MnHgTe₂(112̄0) (R3̄m), 3.8 Å film | HSE | largest local magnetic moment (spin contribution) 4.590 Bohr magnetons
matlockite-type gadolinium oxychloride | r²SCAN | largest local magnetic moment (spin contribution) 6.921 Bohr magnetons
HfVS₂Se₂ (Cm) | HSE06+D3(BJ) | largest local magnetic moment (spin contribution) 1.525 Bohr magnetons
LiUN₂(001) (I4₁/amd), 16.5 Å film | HSE | largest local magnetic moment (spin contribution) 0.886 Bohr magnetons
TiVO₄(010) (Imm2), 7.5 Å film | SOGGA | largest local magnetic moment (spin contribution) 1.014 Bohr magnetons
TbTlSe₂ (R3̄m) | HSE | largest local magnetic moment (spin contribution) 6.006 Bohr magnetons
ordered Ga₀.₇₅Al₀.₂₅P (P3m1), neutral Ga vacancy (V_Ga) (site 6 of 6), 48-atom cell | r²SCAN+D3(BJ) | largest local magnetic moment (spin contribution) 0.393 Bohr magnetons
Cs2NaTiCl6 (Fm-3m) | r²SCAN | largest local magnetic moment (spin contribution) 0.885 Bohr magnetons
MgVO₃(010) (Cmcm), 10.1 Å film | HSE12s | largest local magnetic moment (spin contribution) 0.800 Bohr magnetons
VTe₅, atomically thin sheet | HSEsol | largest local magnetic moment (spin contribution) 1.853 Bohr magnetons
MnGe₄Se₅, slab model of the (100) surface, about 9 Å thick | GGA-PBEsol | largest local magnetic moment (spin contribution) 4.099 Bohr magnetons
Rb2VCl3F (Immm), (100) surface, 10.5 Å film | GGA-PBEsol (remark: not the ground state) | largest local magnetic moment (spin contribution) 2.304 Bohr magnetons